When La2O3(0001) surface (R-3c, #167) (10.3 Å slab) is calculated with r2SCAN+D4, the E_vac − E_VBM is 2.84 eV. When the (010) surface of MgZnTe2 (Pna21) (13.3 Å film) is calculated with OFR2, the E_vac − E_VBM is 5.60 eV. When the (100) surface of Cd2OSe (Pnma) (9.0 Å film) is calculated with HSE03, the E_vac − E_VBM is 5.05 eV. When the (11-20) surface of InGa4N2As3 (R3m) (3.7 Å film) is calculated with DFT-LDA, the E_vac − E_VBM is 5.55 eV.